DFT results

| compound | system | method | remark | ΔE$_{elec}$ of reaction [eV] | free energy change of the reaction at 200 °C, 1 bar of each gas [eV] | free energy change of the reaction at 300 °C, 1 bar of each gas [eV] | free energy change of the reaction at 400 °C, 1 bar of each gas [eV] |
|---|---|---|---|---|---|---|---|
| reaction MoHCp(CO)3(g) + 10 N2O(g) → Mo(s) + 5 CO2(g) + 3 CO(g) + 3 H2(g) + 10 N2(g) | - | RPBE//rev-vdW-DF2 | this method missed its lab check, putting depositions too far uphill | -21.49 | -29.23 | -30.63 | -32.05 |
| reaction Ru(cymene)(chd)(g) + 43 O3(g) → Ru(s) + 16 CO2(g) + 43 O2(g) + 11 H2O(g) | chd: 1,3-cyclohexadiene, cymene: p-cymene | rev-vdW-DF2 | this method missed its lab check, putting depositions too far uphill | -144.87 | -162.34 | -166.13 | -169.82 |